HfZrBi (space group P4/nmm) | DFT (r2SCAN) | E_f -0.28 eV atom⁻¹
LaSc2Cu (space group P4/mmm) | DFT (r2SCAN) | density of states at the Fermi level 1.21 per eV per atom
FeIr4Ga3 (space group P4/mmm) | DFT (r2SCAN) | unscreened Drude plasma energy 3.84 eV | minimum unscreened ħω_p over polarizations 3.56 eV | energy of the lowest-lying plasmon 20.11 eV | αs (opaque sample) 49 % | luminous transmittance of a 10 nm thick film 23 % | energy width ΔE of the hyperbolic window 0.00 eV
2D layered perovskite Cs3Sb2I9 | hybrid DFT (HSE06) | theoretical band gap 1.84 eV; vs experiment: band gap 2.04 eV (2D layered, approximate)
PdBr2 (space group C2/c) | r2SCAN+rVV10 | shortest Pd–Br bond length 2.45 Å
BaSrIrO4 (space group I4mm) | DFT (r2SCAN) | ħω_p 2.51 eV | rms electron group velocity at EF 3.38 ×10⁵ m/s | product of electrical resistivity ρ and carrier mean free path λ 27.8 ×10⁻¹⁶ Ω m² | minimum unscreened plasma frequency 0.20 eV | ωp,max 3.07 eV | resistivity–mean free path product along the best axis 18.6 ×10⁻¹⁶ Ω m²
CrRh4AgGa2 (space group P4/mmm) | DFT (r2SCAN) | Vzz at the Cr nucleus -0.13 ×10²¹ V/m² | quadrupole asymmetry parameter for chromium 0.00 | absolute value of eQV_zz/h at the chromium nucleus 0.484 MHz | highest Cr NQR frequency 0.242 MHz | Vzz at the Rh nucleus -4.85 ×10²¹ V/m² | quadrupole asymmetry parameter for rhodium 0.60
Mg4Rh2PdAu (space group R-3m) | DFT (r2SCAN) (remark: metallic, and in good metals electrons carry most of the heat) | bulk/shear modulus ratio 1.92 | longitudinal elastic wave velocity (vl) 4.91 km/s | transverse sound velocity 2.72 km/s | average sound velocity 3.03 km/s | TD 363 K | κ_min 0.93 W/m-K